First-principles data

isolated slab with 6 metal-atom layers built from bulk ferroelectric Pca21 Hf$_{0.5}$Zr$_{0.5}$O$_2$ in the (100) orientation, polarization along c, alternating Hf and Zr planes, 1 O replaced by NH per 26 Å² cell on each surface
functional: r2SCAN on r2SCAN+rVV10 geometries
remark: not checked against measurements; the bare film is only metastable
substitution energy relative to the clean slab, per O replaced by NH, with NH$_3$ as reactant and H$_2$O as by-product (negative if exothermic): 1.092 eV

isolated slab with 6 metal-atom layers built from bulk ferroelectric Pca21 ZrO$_2$ in the (101) orientation, c-axis polarization, 1×2 surface periodicity, positive face gaining and negative face losing 1 O²⁻ per 74 Å²
functional: r2SCAN+rVV10
remark: not checked against measurements; the bare film is only metastable
reaction energy ΔE$_r$ for placing charges on the bare slab's two surfaces (per pair, exothermic if negative): -1.057 eV
ΔIP vs. bare film (bulk VBM reference, mean of both surfaces): 0.14 eV

unsupported 6-cation-layer HfO$_2$ (110) slab cleaved from the tetragonal P42/nmc phase, Miller indices referred to a 3.6 × 3.6 × 5.2 Å cell, 1 NH$_3$ adsorbed per 26 Å² surface cell on each side
functional: HSE06 on r2SCAN+rVV10 geometries
remark: not checked against measurements; it may have no barrier to the lower form; the bare film was held to its symmetry; only metastable
average adsorption energy E$_{ads}$ per NH$_3$ molecule, referenced to the clean slab (negative if favourable): -1.061 eV